Calculated properties

Σ11(113) Cu GB co-doped with B at the large-volume substitutional site and H at interstitial position 2
functional: PET-MAD (a learned potential)
GB segregation energy E_seg per defect: -0.356 eV
GB energy: -0.732 J/m²
grain boundary expansion: 0.759 Å

+7.5%-strained Ag(1 ML)/Al(111) surface with adsorbed oxygen
functional: PET-MAD (a learned potential)
oxygen adsorption energy (θ = 1/4 ML): -1.55 eV
incremental adsorption energy of O from 1/4 to 1/2 ML coverage: -0.61 eV
adsorption energy E_ads of the O added between 1/2 and 1 ML: 0.782 eV
ν(O–surface) at 1/4 ML coverage: 352 cm-1

Ga_Si defect coordinated to 4 Ti and 4 Si at site 4 in plane 1 of Si/a-Ti₀.₅₀Si₀.₅₀ junction sample 3
functional: HSE06 (our DFT code, unrelaxed)
energy change on segregation from the bulk: -1.29 eV
ΔSBH for electrons: 0.0825 eV

atomic oxygen on the Tc monolayer supported on Re/Ru(0001)
functional: r²SCAN (our DFT code, free layers: 2, k points: 12, layers: 4, spin orbit: False)
oxygen adsorption energy (θ = 1/4 ML): -3.91 eV
incremental adsorption energy of O from 1/4 to 1/2 ML coverage: -3.63 eV
adsorption energy E_ads of the O added between 1/2 and 1 ML: -3.13 eV
change in surface work function upon adsorption of 1/4 ML: 0.31 eV
ν(O–surface) at 1/4 ML coverage: 542 cm-1

Ru (112̄1) grain boundary with substitutional S at the loose site
functional: PET-MAD (a learned potential)
GB segregation energy E_seg per defect: -1.21 eV
GB energy: -0.243 J/m²
grain boundary expansion: 0.615 Å

P diffusion jump across site 19 along the 143° Si3+–O–Si4+ linkage in model A of the (110) Si/SiO₂ interface at a strain of +5.0%
functional: HSE06 (VASP, on relaxed structures)
reaction energy of the hop: 0.0122 eV
migration barrier: 1.62 eV

vacancy-containing Σ3(112) Mo grain boundary (large-volume atomic site vacant, 2-fold supercell)
functional: LDA (VASP, on a learned potential's structure)
GB segregation energy E_seg per defect: -0.336 eV
GB energy: 2.40 J/m²

S-doped a-Ti₀.₃₃Si₀.₆₇/Si contact (sample 1, dopant on Si site 1 in plane 2, with 4 Si neighbors)
functional: a tunnelling model on r²SCAN (VASP, relaxed)
log₁₀(ρc in Ω·cm²): -9.38

+1.5%-strained Ru(1 ML)/Re(0001) surface with adsorbed oxygen
functional: HSE06 (VASP)
remark: may be unconverged
change in surface work function upon adsorption of 1/4 ML: 0.51 eV

O_ads on Zr(0001) (O₂ dose 3 L, dosing temperature 600 K)
functional: kinetic Monte Carlo on the mean of r²SCAN and BEEF-vdW
O adatom coverage: 0.21 ML

substitutional S on Ge site 7 (3 Ti, 1 Ge and 2 Si neighbors) in plane 1 of the amorphous Ti₀.₅₀(Si,Ge)0.50/Si₀.₅Ge₀.₅ contact (wide sample 2)
functional: r²SCAN (VASP, relaxed)
energy change on segregation from the bulk: -2.06 eV
ΔSBH for electrons: -0.00984 eV
dopant-induced volume change: 4.70 Å^3

formation of H₃Si–CHF–GeH₃ from CHF and H₃Si–GeH₃ by insertion
functional: ωB97M-V (Psi4, def2-TZVPD)
ΔE‡_ins: 1.96 kJ mol⁻¹
ΔrE: -318.35 kJ mol⁻¹
singlet-triplet energy gap ΔEST of the attacker: 68.05 kJ mol⁻¹